Computed values

crystal; symmetry; case; functional; remark; electronic density of states near the Fermi level (within about 0.4 eV) [states/eV per atom]; spin polarisation near the Fermi level [%]; net spin magnetization integrated over the cell [μB]; maximum spin magnetic moment on a single atom [μB]
MnRh2In; Fm-3m; zinc dopant on an indium site (Zn_In), site fraction 1/8; HSE06 hybrid DFT; not the ground state; 0.302; -13.96; 39.7; 4.357